hydroxylated rutile SnO2(110), with 4.7 terminal OH and 4.7 bridging OH per nm², ordered monolayer of the aminosilane C12H29NSi (O-H* + R-SiMe2(NMe2) → O-SiMe2R* + HNMe2, R = octyl), 3.11 molecules per nm², 2 per cell | rev-vdW-DF2 (remark: sensitive to the slab's thickness) | tail gauche bond count 0 per cell | average number of bonds anchoring the adsorbate to the surface 1 per molecule | mean Si_ads–O_surf bond length 1.73 Å
clean (001) surface of monoclinic ZrO2, ordered monolayer of the amine C12H27N (R-NH2 → RNH2*, R = dodecyl), coverage 2.48 molecules nm⁻², 2 per surface cell | rev-vdW-DF2 (remark: includes a rearrangement of the surface) | tail gauche bond count 0 per cell | average number of bonds anchoring the adsorbate to the surface 1 per molecule | mean N_ads–Zr_surf bond length 2.36 Å
pristine Cu(110), ordered monolayer of the thiol C4H10S (R-SH → RS* + ½ H2, R = butyl), coverage 5.58 molecules nm⁻², 1 per surface cell | rev-vdW-DF2 (remark: without the metal adatoms that real thiolates bind) | tail gauche bond count 0 per cell | average number of bonds anchoring the adsorbate to the surface 2 per molecule | mean S_ads–Cu_surf bond length 2.24 Å
bare (1-102) surface of α-Al2O3, ordered monolayer of the thiol C10H5F17S (R-SH → RS* + H*, R = 1H,1H,2H,2H-perfluorodecyl, H* on a surface anion), coverage 3.08 molecules nm⁻², 3 per surface cell | rev-vdW-DF2 | tail gauche bond count 1 per cell | average number of bonds anchoring the adsorbate to the surface 1.33 per molecule | mean S_ads–Al_surf bond length 2.32 Å | length of the bond between the molecule's fluorine atom and the surface aluminum atom 2.05 Å
bare tetragonal SrTiO3(001), SrO-ended, ordered monolayer of the sulfonic acid C18H38O3S (R-SO3H → RSO3* + H*, R = octadecyl, H* on a surface anion), coverage 3.3 molecules nm⁻², 1 per surface cell | rev-vdW-DF2 | tail gauche bond count 0 per cell | average number of bonds anchoring the adsorbate to the surface 4 per molecule | mean O_ads–Sr_surf bond length 2.75 Å